Simulation summary

Crystal	System	Method	Remark	E_vac − E_VBM [eV]
Ga2SeS	sheet, +2% biaxial strain in its plane	PBE+D3(BJ)	doubtful	6.10
Mg2Br3Cl	sheet	rev-vdW-DF2	-	6.84
BiSb3Se2Te4	free-standing 2D crystal, both in-plane lattice constants changed by +0.5%	PBE+D3(BJ)	-	5.08
VSSe	free-standing 2D crystal, both in-plane lattice constants changed by -1%	PBE+U	doubtful	6.27
HfSe2	free-standing 2D crystal	PW91	-	5.64
CrPS4	free-standing 2D crystal, both in-plane lattice constants changed by +1%	PBE	-	5.85
Bi2S3	sheet	LDA	-	6.52
SnO	free-standing 2D crystal	PBE	-	5.35
PtS2	free-standing 2D crystal	LDA	-	6.53
InGaTe2	sheet	rSCAN	doubtful	5.69
SnGeO2	free-standing 2D crystal, uniaxial Δa/a0 = +2.4%, with a the shortest lattice vector	PBEsol	-	5.43
Ga2TeSe	free-standing 2D crystal	r²SCAN	doubtful	5.87
HgGeSe2	sheet	PBEsol	doubtful	5.46
TiSnS4	sheet, +4.8% biaxial strain in its plane	PBE	-	6.54
SnPtS4	free-standing 2D crystal, both in-plane lattice constants changed by +1%	HSE06	-	6.88
In5GaSe6	sheet	LDA	doubtful	6.12